Computed values

Calculations on diffusion of W along the (11-21)[1-100] symmetric tilt GB in hcp Ru with r2SCAN (remark: this method missed its lab check) yield an energy of the substitutional W above the most stable state of W there of 0.00 eV and an energy of the pair of substitutional W and a vacancy on Ru sites above the most stable state of W there of 1.75 eV.